Cr4FeNb5 (space group P4/mmm), (110)-oriented surface, slab thickness = 6.5 Å; DFT (r2SCAN); E_surf: 2.3 J m⁻²
Bi2O2Te (space group I4/mmm), S substituting for Te, 1 in 5; hybrid DFT (HSE06) (remark: doubtful: it includes the strain energy of another functional's geometry); substitution energy E_sub: -0.2 eV
MgS2Zn (space group P3m1), (11-20)-oriented surface, slab thickness = 5.8 Å; DFT-PBEsol; electron affinity: 3.2 eV
Ca2Ge3Pd6 (space group P-62m), (10-10)-oriented surface, slab thickness = 6.3 Å; DFT (r2SCAN); vacuum work function: 3.4 eV
FH11Sc4 (space group Cm), neutral H vacancy defect (site 7 of 11), 32-atom host supercell; hybrid DFT (HSE06); theoretical energy gap between occupied and unoccupied states: 0.000 eV
Li4O6TiZr (space group C2); DFT-PBEsol; Voigt–Reuss–Hill shear modulus: 77.91 GPa; E_Hill: 192.7 GPa; highest phonon frequency at q = 0 for the cell used in the calculation: 711.5 1/cm; formation energy referenced to the C2/c phases of Li2TiO3 and Li2ZrO3: 5.562 meV atom⁻¹; νH: 0.237; polycrystalline P-wave velocity: 7.575 km/s
Ga12Mg (space group Im-3), neutral interstitial B atom, 52-atom host supercell; AM05; density of states N(E) averaged over approximately EF ± 0.4 eV: 0.389 states/eV per atom
InRh5Ta4 (space group P4/mmm), (110)-oriented surface, slab thickness = 8.1 Å; WC (remark: doubtful: it includes the strain energy of another functional's geometry); E_surf: 2.6 J m⁻²
TiPt2Al (space group P4/mmm), (110) surface, 8.0 Å film; hybrid DFT (HSE06); density of states N(E) averaged over approximately EF ± 0.2 eV: 0.443 states/eV per atom
Hf3Se8Sn (space group P2/m), neutral interstitial H atom, 24-atom simulation cell, with respect to the elemental phases; DFT (LDA) (remark: doubtful: it includes the strain energy of another functional's geometry); formation enthalpy: -0.1 eV
Y2C3N6 (space group P-1), Pd substituting for Y, 1 in 6; hybrid DFT (HSE06) (remark: doubtful: a hybrid seldom loses a moment, so this one has probably kept a false state from its start); theoretical largest Eg near the Fermi energy: 1.623 eV; theoretical energy gap between occupied and unoccupied states: 0.000 eV; total magnetic moment per cell: 0.000 μ_B; maximum local spin moment: 0.000 μ_B
F6MnNi (space group R-3), Sn substituting for Mn, 1 out of 4; PBE0; theoretical largest Eg near the Fermi energy: 4.205 eV; theoretical energy gap between occupied and unoccupied states: 4.205 eV; total magnetic moment per cell: 17 μ_B; maximum local spin moment: 2.949 μ_B
LaNi6Si4 (space group P-6m2), neutral interstitial H atom, 33-atom host supercell; DFT (LDA); density of states N(E) averaged over approximately EF ± 0.4 eV: 0.555 states/eV per atom
InNY2 (space group Cmcm), (001)-oriented surface, slab thickness = 7.2 Å; hybrid DFT (HSE06); density of states N(E) averaged over approximately EF ± 0.2 eV: 0.534 states/eV per atom
Heusler AlHfNi2, (110)-oriented surface, slab thickness = 4.3 Å; DFT (r2SCAN) (remark: doubtful: it includes the strain energy of another functional's geometry); E_surf: 1.9 J m⁻²
AlCo5NbTi (space group Pmm2); N12; density of states N(E) averaged over approximately EF ± 0.4 eV: 0.865 states/eV per atom